Computed values

We ran GGA-PBEsol on La2PbSnO6 (space group R-3) and found that its elastic constant C13 is 42.90 GPa, its elastic constant C33 is 116.5 GPa, its elastic constant C44 is 33.86 GPa, its Poisson's ratio (Hill average) is 0.307, its longitudinal speed of sound in a polycrystal is 4.497 km/s and its transverse speed of sound in a polycrystal is 2.371 km/s.
We ran LDA+U on Li3PSe4 (space group I-42m) and found that its elastic constant C13 is 29.98 GPa, its elastic constant C33 is 33.52 GPa, its elastic constant C44 is 15.91 GPa, its Poisson's ratio (Hill average) is 0.372, its longitudinal speed of sound in a polycrystal is 3.536 km/s and its transverse speed of sound in a polycrystal is 1.595 km/s.
We ran GGA-PBEsol on Hf2Sn (space group I4/mmm) and found that its elastic constant C13 is 84.74 GPa, its elastic constant C33 is 192.4 GPa, its elastic constant C44 is 94.11 GPa and its Poisson's ratio (Hill average) is 0.318.
We ran r²SCAN on ordered Sr0.5Ca0.5O (space group R-3m) and found that its elastic constant C13 is 60.56 GPa, its elastic constant C33 is 194.1 GPa, its elastic constant C44 is 72.65 GPa, its Poisson's ratio (Hill average) is 0.230, its longitudinal speed of sound in a polycrystal is 6.754 km/s and its transverse speed of sound in a polycrystal is 3.999 km/s.
We ran HSE on LuCuOTe (space group P4/nmm) and found that its elastic constant C13 is 49.65 GPa, its elastic constant C33 is 117.1 GPa, its elastic constant C44 is 24.47 GPa, its Poisson's ratio (Hill average) is 0.305, its longitudinal speed of sound in a polycrystal is 3.873 km/s and its transverse speed of sound in a polycrystal is 2.050 km/s.
We ran GGA-PBEsol on CaLuSe2 (space group R-3m) and found that its elastic constant C13 is 51.01 GPa, its elastic constant C33 is 109.1 GPa, its elastic constant C44 is 61.54 GPa, its Drude plasma energy (mean over directions) is 4.735 eV, its Drude plasma energy (in the basal plane) is 5.056 eV and its Drude plasma energy (along c) is 4.018 eV.
We ran LDA+SOC on Sc2YAlN4 (space group P3m1) and found that its elastic constant C13 is 118.1 GPa, its elastic constant C33 is 171.5 GPa, its elastic constant C44 is 102.3 GPa, its Poisson's ratio (Hill average) is 0.339, its longitudinal speed of sound in a polycrystal is 7.446 km/s and its transverse speed of sound in a polycrystal is 3.675 km/s.
When MgCd6SeTe6 (space group R3m) is calculated with GGA-PBEsol, the elastic constant C13 is 28.05 GPa, the elastic constant C33 is 67.27 GPa, the elastic constant C44 is 12.20 GPa, the Poisson's ratio (Hill average) is 0.347, the longitudinal speed of sound in a polycrystal is 3.298 km/s and the transverse speed of sound in a polycrystal is 1.596 km/s.
We ran HISS on VNi (space group P4/mmm) and found that its elastic constant C13 is 146.8 GPa, its elastic constant C33 is 422.7 GPa, its elastic constant C44 is 130.2 GPa, its Poisson's ratio (Hill average) is 0.320, its longitudinal speed of sound in a polycrystal is 6.761 km/s and its transverse speed of sound in a polycrystal is 3.477 km/s.
When RbK2I3 (space group P-3m1) is calculated with vdW-DF2, the elastic constant C13 is 10.03 GPa, the elastic constant C33 is 17.12 GPa, the elastic constant C44 is 10.31 GPa, the Poisson's ratio (Hill average) is 0.283, the longitudinal speed of sound in a polycrystal is 2.567 km/s and the transverse speed of sound in a polycrystal is 1.411 km/s.
When Pd2AlGa (space group P4/mmm) is calculated with GGA-PBEsol, the elastic constant C13 is 156.2 GPa, the elastic constant C33 is 189.9 GPa, the elastic constant C44 is 72.26 GPa, the Poisson's ratio (Hill average) is 0.384, the longitudinal speed of sound in a polycrystal is 4.970 km/s and the transverse speed of sound in a polycrystal is 2.157 km/s.
We ran HSE on NbAuIn2 (space group P4/mmm) and found that its elastic constant C13 is 92.68 GPa, its elastic constant C33 is 197.5 GPa, its elastic constant C44 is 54.39 GPa, its Poisson's ratio (Hill average) is 0.308, its longitudinal speed of sound in a polycrystal is 4.262 km/s and its transverse speed of sound in a polycrystal is 2.245 km/s.
When GdIr3Pt2 (space group P6/mmm) is calculated with HSE, the elastic constant C13 is 146.4 GPa, the elastic constant C33 is 479.0 GPa, the elastic constant C44 is 114.5 GPa, the largest spin moment on one atom is 7.072 μB, the Poisson's ratio (Hill average) is 0.303 and the longitudinal speed of sound in a polycrystal is 4.641 km/s.
When Hf2PdIn (space group P4/mmm) is calculated with HSE, the elastic constant C13 is 103.2 GPa, the elastic constant C33 is 175.8 GPa, the elastic constant C44 is 56.75 GPa, the Poisson's ratio (Hill average) is 0.356, the longitudinal speed of sound in a polycrystal is 3.749 km/s and the transverse speed of sound in a polycrystal is 1.771 km/s.
When Ca2Co3Ag (space group R-3m) is calculated with GGA-PBEsol, the elastic constant C13 is 55.26 GPa, the elastic constant C33 is 141.7 GPa, the elastic constant C44 is 41.12 GPa, the largest spin moment on one atom is 1.376 μB, the Poisson's ratio (Hill average) is 0.301 and the longitudinal speed of sound in a polycrystal is 4.898 km/s.
We ran GGA-PBEsol on Cs2HgSnTe4 (space group I-42m) and found that its elastic constant C13 is 7.56 GPa, its elastic constant C33 is 41.37 GPa, its elastic constant C44 is 5.21 GPa, its Poisson's ratio (Hill average) is 0.304, its longitudinal speed of sound in a polycrystal is 2.084 km/s and its transverse speed of sound in a polycrystal is 1.106 km/s.
We ran HSE on MoIr2Al (space group P4/mmm) and found that its elastic constant C13 is 199.4 GPa, its elastic constant C33 is 472.5 GPa, its elastic constant C44 is 210.7 GPa, its Poisson's ratio (Hill average) is 0.244, its longitudinal speed of sound in a polycrystal is 6.032 km/s and its transverse speed of sound in a polycrystal is 3.512 km/s.
We ran GGA-PBEsol on InAl4PSb4 (space group I-4) and found that its elastic constant C13 is 43.07 GPa, its elastic constant C33 is 84.45 GPa, its elastic constant C44 is 37.98 GPa, its Poisson's ratio (Hill average) is 0.278, its Vickers hardness (empirical estimate) is 4.473 GPa and its longitudinal speed of sound in a polycrystal is 4.679 km/s.
We ran GGA-PBEsol on NbO (space group R-3m) and found that its elastic constant C13 is 116.5 GPa, its elastic constant C33 is 569.1 GPa, its elastic constant C44 is 168.5 GPa, its Poisson's ratio (Hill average) is 0.272, its longitudinal speed of sound in a polycrystal is 7.441 km/s and its transverse speed of sound in a polycrystal is 4.163 km/s.
When V2Pb (space group I4/mmm) is calculated with GGA-PBEsol, the elastic constant C13 is 91.96 GPa, the elastic constant C33 is 212.8 GPa, the elastic constant C44 is 80.69 GPa, the Poisson's ratio (Hill average) is 0.290, the longitudinal speed of sound in a polycrystal is 4.730 km/s and the transverse speed of sound in a polycrystal is 2.573 km/s.
We ran GGA-PBEsol on ordered Ga0.5Al0.5P (space group R3m) and found that its elastic constant C13 is 34.31 GPa, its elastic constant C33 is 183.0 GPa, its elastic constant C44 is 39.05 GPa, its Poisson's ratio (Hill average) is 0.250, its Vickers hardness (empirical estimate) is 7.073 GPa and its longitudinal speed of sound in a polycrystal is 6.622 km/s.
We ran GGA-PBEsol on Pd2CuIn (space group P4/mmm) and found that its elastic constant C13 is 137.5 GPa, its elastic constant C33 is 215.3 GPa, its elastic constant C44 is 87.10 GPa, its Poisson's ratio (Hill average) is 0.325, its longitudinal speed of sound in a polycrystal is 4.784 km/s and its transverse speed of sound in a polycrystal is 2.436 km/s.
We ran GGA-PBEsol on SrMg5P4 (space group P-3m1) and found that its elastic constant C13 is 31.57 GPa, its elastic constant C33 is 102.6 GPa, its elastic constant C44 is 38.24 GPa, its Poisson's ratio (Hill average) is 0.262, its longitudinal speed of sound in a polycrystal is 6.362 km/s and its transverse speed of sound in a polycrystal is 3.613 km/s.
We ran r²SCAN on AgCuCo2O4 (space group P-6m2) and found that its elastic constant C13 is 122.5 GPa, its elastic constant C33 is 485.4 GPa, its elastic constant C44 is 24.95 GPa, its Poisson's ratio (Hill average) is 0.350, its longitudinal speed of sound in a polycrystal is 6.303 km/s and its transverse speed of sound in a polycrystal is 3.024 km/s.
When BeHgCd2S4 (space group R3m) is calculated with GGA-PBEsol, the elastic constant C13 is 50.51 GPa, the elastic constant C33 is 132.8 GPa, the elastic constant C44 is 17.15 GPa, the Poisson's ratio (Hill average) is 0.373, the longitudinal speed of sound in a polycrystal is 4.072 km/s and the transverse speed of sound in a polycrystal is 1.834 km/s.
When In2Al2PSb3 (space group P-4m2) is calculated with HSE, the elastic constant C13 is 41.23 GPa, the elastic constant C33 is 84.13 GPa, the elastic constant C44 is 38.86 GPa, the Poisson's ratio (Hill average) is 0.267, the Vickers hardness (empirical estimate) is 4.627 GPa and the longitudinal speed of sound in a polycrystal is 4.503 km/s.
When IrRh2Zn (space group I4/mmm) is calculated with GGA-PBEsol, the elastic constant C13 is 212.2 GPa, the elastic constant C33 is 391.9 GPa, the elastic constant C44 is 157.9 GPa, the Drude plasma energy (mean over directions) is 4.779 eV, the Drude plasma energy (in the basal plane) is 5.166 eV and the Drude plasma energy (along c) is 3.892 eV.
We ran HSE on LaPd2Ga (space group R-3m) and found that its elastic constant C13 is 61.24 GPa, its elastic constant C33 is 113.9 GPa, its elastic constant C44 is 23.77 GPa, its Poisson's ratio (Hill average) is 0.346, its longitudinal speed of sound in a polycrystal is 3.912 km/s and its transverse speed of sound in a polycrystal is 1.899 km/s.
When Ir2CdGa (space group P4/mmm) is calculated with GGA-PBEsol, the elastic constant C13 is 185.8 GPa, the elastic constant C33 is 232.6 GPa, the elastic constant C44 is 106.0 GPa, the Poisson's ratio (Hill average) is 0.341, the longitudinal speed of sound in a polycrystal is 4.428 km/s and the transverse speed of sound in a polycrystal is 2.176 km/s.
When HfRh2Ni (space group P4/mmm) is calculated with GGA-PBEsol, the elastic constant C13 is 184.7 GPa, the elastic constant C33 is 332.6 GPa, the elastic constant C44 is 141.4 GPa, the Poisson's ratio (Hill average) is 0.287, the longitudinal speed of sound in a polycrystal is 5.402 km/s and the transverse speed of sound in a polycrystal is 2.951 km/s.
We ran GGA-PBEsol on YTi2TaO8 (space group I-4m2) and found that its elastic constant C13 is 128.7 GPa, its elastic constant C33 is 400.3 GPa, its elastic constant C44 is 40.56 GPa, its Poisson's ratio (Hill average) is 0.357, its longitudinal speed of sound in a polycrystal is 7.091 km/s and its transverse speed of sound in a polycrystal is 3.347 km/s.
When Na2ThBr6 (space group P-31m) is calculated with rVV10, the elastic constant C13 is 7.25 GPa, the elastic constant C33 is 21.20 GPa, the elastic constant C44 is 4.79 GPa and the Poisson's ratio (Hill average) is 0.296.